The band of the Si-O stretch of OH bonded to Si (mixed with the motion of the slab's own bonds; the higher in wavenumber of 2 such; one mode per cell) at the reacting site after the step O-Ru(C5H5)* + H2O → O-Ru(OH)* + CpH (earlier: RuCp2 binds at O-H and loses Cp as CpH) on Q³ α-cristobalite SiO2(101) surface (4.9 SiOH nm⁻²) (cell area 1.6 nm²) was studied in rev-vdW-DF2 (remark: not checked against measurements; the product may have lower forms), where its infrared intensity per cell for polarization perpendicular to the surface equals 69 km/mol.